DFT results

crystal & system & method & remark & O 1s core-level binding energy shift relative to the O average in the defect-free film, averaged over the 3 sites bonded to 1 Ga and 3 Zn [eV] & O 1s core-level binding energy shift relative to the O average in the defect-free film, averaged over the 5 sites bonded to 2 In and 1 Ga [eV] & mean O 1s core-level binding-energy shift over the 4 sites bonded to 2 In, 1 Ga and 1 Zn (relative to the O mean in the defect-free film) [eV] & O 1s core-level binding energy shift relative to the O average in the defect-free film, averaged over the 3 sites bonded to 3 In and 1 Ga [eV] & O 1s core-level binding energy shift relative to the O average in the defect-free film, averaged over the 6 sites bonded to 1 In and 2 Ga [eV] & mean O 1s core-level binding-energy shift over the 6 sites bonded to 1 In, 1 Ga and 1 Zn (relative to the O mean in the defect-free film) [eV] \\
\hline
amorphous InGaZnO4 (cooled at 3 K/ps) & random atom, defect-free & LAK ΔSCF on r2SCAN geometries & not checked against measurements; a learned potential made the glass & 0.12 & -0.29 & -0.14 & 0.12 & 0.21 & -0.14 \\